{"formula": "CsLiB2Br8", "sg": "R-3", "xc": "r2SCAN+rVV10 shifted to the HSE06 gap", "energy at which direct absorption first reaches 1 per micrometre [eV]": 6.04, "calculated onset energy in excess of the band gap Eg [eV]": 0.03, "energy at which direct absorption first reaches 10 per micrometre [eV]": 6.37, "coefficient of direct absorption for 589 nm light [per μm]": 0.00, "ideal solar cell efficiency for a 0.5 μm thick absorber with direct absorption only [%]": 0.0}